First-principles data

rutile GeO<sub>2</sub>, [001] axis strained uniaxially by -1.5% by PET-OMAD-S (machine-learned potential) → energy relative to the unstrained cell 2.812 meV/atom, uniaxial stress, positive in tension -6.392 GPa
MgZnCd2O4 [Cmc21], -3.6% biaxial strain in the (010) plane, other dimensions held by CHGNet 0.3.0 (machine-learned potential) → energy relative to the unstrained cell 26.77 meV/atom, mean in-plane stress, positive in tension -8.710 GPa
GdGa [Cmcm, no. 63], ε<sub>biax</sub> = +1% in the (001) plane, all other strains zero by PET-OMat-S (machine-learned potential) → energy relative to the unstrained cell 2.058 meV/atom, mean in-plane stress, positive in tension 1.314 GPa
W<sub>2</sub>MoSi<sub>6</sub> [C222, no. 21], +4.5% axial strain along [100] at fixed cross-section by PBE → energy relative to the unstrained cell 31.27 meV/atom, uniaxial stress, positive in tension 15.35 GPa